First-principles data

crystal, space group, system, method, remark, result
first intermediate in the aqueous cleavage of the Si-N bond of Si(NHSiH3)2(NH2)-NHSiH3 (a cluster model of silicon nitride) by HF2⁻ with NH4⁺, -, "3 further explicit waters, etchant at 1 mol/L, its parts already together, associative path; at this point: adduct", ωB97M-V/SMD//B3LYP-D4, -, Si–N(leaving group) Wiberg bond index 0.75; IAO partial charge of the central Si 1.74 e; q_IAO(leaving N) -1.18 e; Wiberg bond index (WBI) for the new Si-F bond 0.43
sinoite (disilicon dinitride oxide), -, "Sb-on-Si substitution, total magnetic moment 1 μB for q = -2 and 0 μB for q = -3, metastable configuration at q = -2", DFT (r2SCAN), one charge is never the lowest (negative U); the same atoms are lower as another defect; such values missed their lab check, "reorganisation energy λ for q = -2, starting at the q = -3 equilibrium geometry 1.19 eV; Huang–Rhys factor on the q = -2 potential energy surface, starting from the q = -3 structure 31; effective phonon energy ħΩ in charge state -2, along the -2/-3 configuration coordinate 33 meV; reorganisation energy λ for q = -3, starting at the q = -2 equilibrium geometry 1.24 eV; Huang–Rhys factor on the q = -3 potential energy surface, starting from the q = -2 structure 35; effective phonon energy ħΩ in charge state -3, along the -2/-3 configuration coordinate 30 meV"
monoclinic InAl₇N₈, "Cm, no. 8", "Pt-on-Al substitution, alloy with ordered site occupancy, 2a crystallographic site with 4 adjacent nitrogen atoms, 1.91 Å away on average", DFT (r2SCAN), the spin is unsure, "Pt site-projected magnetic moment inside the PAW augmentation sphere, defect charge +1 0.88 μ_B; Pt site-projected magnetic moment inside the PAW augmentation sphere, defect charge 0 1.39 μ_B; Pt site-projected magnetic moment inside the PAW augmentation sphere, defect charge -2 0.53 μ_B"
cubic OsAl, "Pm3̄m, no. 221", "freestanding 0.59-nm-diameter nanowire oriented along the [100] direction, 6 atoms per unit cell, composition Al₃Os₃", PBEsol on rescaled r2SCAN geometries, "its moments gain little, and may vanish with more k-points", Fermi-level DOS per atom 1.07 states/(eV atom)
"polar orthorhombic HfO₂ (Pca2₁) with C on 1.56% of anion sites, charge-compensated by vacancies on 1.56% of O sites", -, "stress-free Hf₃₂CO₆₂ supercell, uniform polarization switching with interchange of the polar and nonpolar layers", HSE06 on r2SCAN+rVV10 geometries, another path to the same state is lower, computed electronic band gap (at the transition state) 3.49 eV
tetragonal Ta₄N₃, "I4/mmm, no. 139", "Ir interstitial migration, vacancy-ordered rock-salt structure", DFT (r2SCAN), -, q_Bader(Ir) at the transition state -1.26 e; local magnetic moment on Ir in the transition state 0 μ_B; relaxation volume at the saddle point 23.1 Å³; shortest Ir-Ta interatomic distance at the saddle point 2.29 Å; shortest Ir-N interatomic distance at the saddle point 2.38 Å
GaN (P63mc) with Zr on 6.25% of the Ga sites (2.7×10²¹ cm⁻³), -, "periodic array of neutral dopants, at the undoped r2SCAN lattice, no spin-orbit coupling", TASK on r2SCAN geometries, "not checked against measurements; dopant states pin the Fermi level, so the carrier count is an estimate", "valence-band shift ΔEv relative to the undoped crystal, aligned at the host cores -0.131 eV; retained spectral weight at the valence band maximum (VBM) 84 %; fraction of the valence band edge state on zirconium 0.3 %; VBM spin splitting (minority − majority) 0.002 eV; doping-induced conduction band edge shift (aligned at the host cores) -0.046 eV; Bloch spectral weight of the CB edge 94 %"
trigonal Ni₂Al₃, "P3̄m1, no. 164", "Zr-on-Ni substitution, Δμi ≤ 0 and vacancy E_f ≥ 0 as the only bounds on the rich limits, no limits from other compounds", DFT (r2SCAN), not checked against measurements, "solution energy of Zr under Ni-rich conditions, relative to bulk Zr 2.78 eV; solution energy of Zr under Al-rich conditions, relative to bulk Zr 1.19 eV"
beta-trisilicon tetranitride, "P6₃/m, no. 176", "Si–Si complex (Si_{N}–Si_{N}), charge +1, spin 1/2, on the N site with 3 Si at a mean 1.73 Å and the N site with 3 Si at a mean 1.73 Å, about C3 symmetry, nucleus: N with 3 Si at 1.72 to 1.74 Å, 3.15 Å from the atom with the most spin, mean of 6 alike", hybrid DFT (HSE06), this charge is never the stable one, isotropic hyperfine parameter A_iso of ¹⁴N 1.86 MHz; ¹⁴N dipolar HFCC A_dip (A∥ = A_iso + 2A_dip) 0.93 MHz; ¹⁴N nuclear quadrupole coupling constant -2.13 MHz; nuclear quadrupole coupling asymmetry η 0.20; integrated spin magnetization in the atom's Voronoi volume 0.016 electrons; s-orbital spin population in the atom's PAW sphere 0.001 electrons
one Zn adatom at the triangular-microfaceted B step of the Ag(111) surface, -, -, r2SCAN+rVV10, -, step-foot site energy referenced to the terrace -0.495 eV
solid Ce(dmap)4, -, "crystal type: molecular, space group: P6122, formula units per primitive cell: 6", rev-vdW-DF2, -, mean Ce-O bond length 2.211 Å; mean Ce-N bond length 2.836 Å; shortest intermolecular H···H distance 2.15 Å; shortest C···H contact between neighbouring molecules 2.93 Å; shortest intermolecular C···C distance 3.60 Å
tetragonal zirconium oxide, "P4₂/nmc, no. 137", "Fe-on-Zr substitution, dopant-favourable growth limit, (Δμ_Fe, Δμ_Zr) = (-2.59, -8.96) eV with respect to the elements", r2SCAN with HSE06 band edges, not checked against measurements, formation energy E_f of the defect with charge +1 for a Fermi level at the top of the valence band 0.46 eV; formation energy E_f of the defect with charge 0 for a Fermi level at the top of the valence band 1.90 eV; formation energy E_f of the defect with charge -1 for a Fermi level at the top of the valence band 3.42 eV; formation energy E_f of the defect with charge -2 for a Fermi level at the top of the valence band 7.25 eV; formation energy E_f of the defect with charge -3 for a Fermi level at the top of the valence band 13.23 eV; formation energy E_f of the defect with charge -4 for a Fermi level at the top of the valence band 18.45 eV
(001)-oriented polar orthorhombic Hf₀.₅Zr₀.₅O₂ (space group Pca2_1) between short-circuited (110)-oriented tungsten electrodes, -, "8 cation planes thick, ordered alloy, bcc W strained to fit the film, abrupt single-domain model, polarization counted from cubic fluorite, with 1/2 O removed for each outermost cation at its top interface, at the bottom electrode", PBEsol with a finer k-mesh on r2SCAN+rVV10 geometries, the same calculation in r2SCAN+rVV10 missed its lab check; includes any change in the interface's bonding, n-type SBH difference between polarization states (away from minus toward the electrode) -0.52 eV
amorphous indium-gallium oxide (1:2 In:Ga), -, "In atom (bonded to 5 O; 3.99 Å from the defect) at interstitial H (charge -1; as a hydroxyl; nearest metals Ga at 2.4 Å, Ga at 2.5 Å, Ga at 2.5 Å, In at 2.9 Å and Ga at 3.2 Å)", DFT (r2SCAN), "not checked against measurements; a learned potential made the glass; metals trap two of the electrons, and in HSE06 such forms are almost never as stable as charge +1; without the cell's charged background, about 0.2 eV higher per unit of positive charge; with the core hole its sign may differ", "initial-state In 1s core-level binding energy shift relative to the In average in the defect-free film 0.20 eV; In 1s BE shift (initial state only, same atom, defective minus pristine) -0.02 eV"
Ir(EtCp)(cod) adsorbed on Ir(111) precovered with 5.6 CO per nm², -, "1.61 nm² cell, cod: 1,5-cyclooctadiene", RPBE//rev-vdW-DF2, the same calculation in rev-vdW-DF2 missed its lab check on clean surfaces, E_ads (negative if bound) 0.74 eV; weakening of adsorption relative to the clean surface (positive if weaker) 0.49 eV
a shorted capacitor of tetragonal (P4mm) PbTiO3 (001) on SrO-ended SrRuO3(001) and under Au(001), -, "17 cation planes thick, ending in TiO2, cubic perovskite SrRuO3 and fcc Au strained to fit the film, abrupt single-domain model, polarized away from the top interface", RPBE on r2SCAN+rVV10 geometries, "not checked against measurements; the top electrode is strained by up to 5.7%; sensitive to the k-mesh; carriers spilled into the film in r2SCAN+rVV10, so barriers and fields reflect a pinned band edge, not the interface", electric field in the film perpendicular to the interfaces (positive in the polarisation direction) -3.5 MV/cm
amorphous In-Ga oxide (In:Ga = 1:5), -, "O atom (bonded to 3 Ga; 2.85 Å from the defect) at interstitial H (charge -1; as a hydroxyl; nearest metals Ga at 2.2 Å, Ga at 2.4 Å, In at 2.7 Å, In at 3.0 Å and Ga at 3.2 Å)", DFT (r2SCAN), "not checked against measurements; a learned potential made the glass; metals trap two of the electrons, and in HSE06 such forms are almost never as stable as charge +1; includes a lasting rearrangement of the glass; without the cell's charged background, about 0.2 eV higher per unit of positive charge; with the core hole its sign may differ", "initial-state O 1s core-level binding energy shift relative to the O average in the defect-free film 0.06 eV; O 1s BE shift (initial state only, same atom, defective minus pristine) 0.10 eV"
oxygen vacancy (V_O) close to the interface between amorphous La₂O₃ and amorphous HfO₂, -, "at a depth of 4.5 Å in amorphous La₂O₃ from interface 2, 4-fold coordinated by La", hybrid DFT (HSE06), one site in one model; the glass itself may hold the carrier; this method missed its lab check, "ε(+1/0) − E_VBM, a-La₂O₃ 4.04 eV; depth of the (+1/0) defect level below the conduction band edge of amorphous La₂O₃ 0.69 eV; ε(+1/0) − E_VBM, a-HfO₂ 4.75 eV; depth of the (+1/0) defect level below the conduction band edge of amorphous HfO₂ 0.80 eV"
theta-Al2O3, C2/m, "Hf on Al's site next to Mg on Al's site, charge -1, spin 1/2, on the Al site with 6 O at a mean 1.93 Å and the Al site with 6 O at a mean 1.93 Å, about C1 symmetry, nucleus: Al with 6 O at 1.80 to 1.98 Å, 3.06 Å from the atom with the most spin", DD-PBE0 on HSE06 geometries, -, ²⁷Al quadrupolar coupling constant -4.80 MHz; integrated spin magnetization in the atom's Voronoi volume 0.010 electrons
the reaction SiCl4* → SiCl3* + Cl* on Si-terminated tetragonal WSi2(112) precovered with 12.1 O per nm², -, 1.24 nm² cell, harmonic transition-state theory on r2SCAN+rVV10//rev-vdW-DF2, "the same calculation in rev-vdW-DF2 missed its lab check on clean surfaces' barriers; the surface itself rearranges; the barrier may be too high, as the path starts above the reactants' lowest state; the layer rearranges into a higher form than its reference, and a lower one may exist; may include a further rebuilding of the surface; the barrier may be too low, as DFT didn't follow the whole path; may be too fast, as any rise to the separated fragments isn't counted", base-10 logarithm of the forward reaction rate constant in s⁻¹ at 200 °C -9.5; base-10 logarithm of the forward reaction rate constant in s⁻¹ at 300 °C -5.6; base-10 logarithm of the forward reaction rate constant in s⁻¹ at 400 °C -2.8
protonolysis reaction IrH(PF₃)₄(g) + HCl(g) → IrCl(PF₃)₄(g) + H₂(g), -, -, PW6B95-D3(BJ)//ωB97X-D3(BJ), the same calculation in ωB97M-V missed its lab check on transition metals' reaction enthalpies, H(products) − H(reactants) at 298 K 16.7 kJ/mol
(0001) face of bare ruthenium, -, "ordered monolayer of the alkyne C12H5F17 (R-C≡CH → RCC* + ½ H2, R = 1H,1H,2H,2H-perfluorodecyl)", rev-vdW-DF2, this kind of calculation missed its lab check, "optimal packing density among 2.27, 2.65 and 3.17 (lowest energy per molecule) 2.65 molecules/nm²"
gaseous Mo(NtBu)2(NMe2), -, name: bis(tert-butylimido)(dimethylamido)molybdenum, binary-encounter-Bethe (BEB) theory on G0W0 levels//ωB97X-D3(BJ), not checked against measurements, ⟨σ_ion v⟩ for Maxwellian electrons at kT_e = 2 eV 1.7e-15 m³/s; ⟨σ_ion v⟩ for Maxwellian electrons at kT_e = 3 eV 1.1e-14 m³/s; ⟨σ_ion v⟩ for Maxwellian electrons at kT_e = 5 eV 6.5e-14 m³/s; ⟨σ_ion v⟩ for Maxwellian electrons at kT_e = 10 eV 3.2e-13 m³/s
wurtzite gallium(III) nitride, -, "Fe–H complex (Fe_{Ga}–Hᵢ), total magnetic moment 5 μB for q = +1 and 4 μB for q = 0, metastable configuration at q = 0", HISS, "a lower electronic state was found; from an extrapolated curve; such barriers missed their lab check, and real ones can be far lower", "Eb,n (classical, CC diagram, q = +1 before capture) 0.61 eV"
"GaInS₂Se in a single α-In₂Se₃-type layer with bottom-up stacking S, Ga, Se, In, S", -, "reversed form (fourfold metal above) on the polar form's lattice, polar form being the one with its fourfold metal below", DFT-LDA, not checked against measurements, Ev vs. top-surface vacuum level -5.474 eV; CBM energy referenced to the top-surface vacuum level -4.485 eV
amorphous indium-gallium oxide (3:1 In:Ga), -, "In atom (bonded to 5 O at 2.06 to 2.16 Å) (the lower in coupling of 2 such), defect-free, melt-quenched sample 7", HSE06 on r2SCAN geometries, "such values missed their lab check, which had only other elements; a learned potential made the glass", C_Q (e²qQ/h) of ¹¹⁵In 189 MHz
"FE BaTiO₃ (tetragonal, P4mm, (001) orientation) contacted on both sides by VN(001) electrodes shorted together", -, "16 cation planes thick, ending in TiO2 below and BaO above, rock-salt VN strained to fit the film, abrupt single-domain model, polarized away from the top interface, planes counted from the interface that the polarization points away from", r2SCAN+rVV10, not checked against measurements, PDOS of cation plane 7 at the Fermi level 0.0036 per eV per cation; PDOS of cation plane 8 at the Fermi level 0.25 per eV per cation; PDOS of cation plane 9 at the Fermi level 0.0031 per eV per cation; PDOS of cation plane 10 at the Fermi level 0.25 per eV per cation; PDOS of cation plane 11 at the Fermi level 0.0036 per eV per cation; PDOS of cation plane 12 at the Fermi level 0.33 per eV per cation
reaction Al(iPr-amd)Cl2* → Al(iPr-amd)Cl* + Cl* on Al/Cu-terminated θ-CuAl2(101), -, "iPr-amd: N,N'-diisopropylacetamidinate", RPBE//rev-vdW-DF2, "the reactant is unbound in this method, so this means little", Ea from the adsorbed reactant 0.10 eV
"In-Ga-Zn oxide (amorphous, 2:3:1 metal atomic ratio)", -, "Ga atom (bonded to 4 O; 3.32 Å from the defect) at interstitial H (charge +1; as a hydroxyl; nearest metals Ga at 2.5 Å, Zn at 2.6 Å, Zn at 2.8 Å, In at 2.9 Å and In at 2.9 Å)", LAK on r2SCAN geometries, such values missed their lab check; a learned potential made the glass, ⁷¹Ga NMR quadrupolar coupling parameter C_Q -1.5 MHz
trigonal ditantalum carbide, "P3̄m1, no. 164", "Au-on-C substitution, Δμi ≤ 0 and vacancy E_f ≥ 0 as the only bounds on the rich limits, no limits from other compounds", optB86b-vdW on r2SCAN geometries, not checked against measurements, "solution energy of Au under Ta-rich conditions, relative to bulk Au 5.96 eV; solution energy of Au under C-rich conditions, relative to bulk Au 7.95 eV"
"In-Ga-Zn oxide (amorphous, 1:4:1 metal atomic ratio)", -, "O atom (bonded to 1 In and 2 Ga at 1.85 to 2.18 Å), defect-free, melt-quenched sample 3", DFT (r2SCAN), such values missed their lab check; a learned potential made the glass, nuclear quadrupole coupling constant C_Q of ¹⁷O 6.34 MHz; asymmetry parameter of the nuclear quadrupole interaction 0.09
C, P63/mmc, "graphitic structure, in shear on (10-10) along [-12-10], other stresses relaxed", r2SCAN+rVV10, past the first instability in r2SCAN+rVV10, ΔV/V0 at shear strain γ = 1.4% 0.0 %; ΔV/V0 at shear strain γ = 3.5% 0.0 %; ΔV/V0 at shear strain γ = 7% 0.1 %; ΔV/V0 at shear strain γ = 10.5% 0.2 %; ΔV/V0 at shear strain γ = 14% 0.5 %; ΔV/V0 at shear strain γ = 17.5% 0.4 %